First-principles data

r2SCAN meta-GGA run on PdBaO3 (P63mc, hexagonal) finished: lattice constant a = 5.719 Å, lattice constant c = 5.333 Å, density = 6.415 g/cm³, mean distance to the nearest neighbour = 2.166 Å, shortest distance from Pd to another atom = 2.011 Å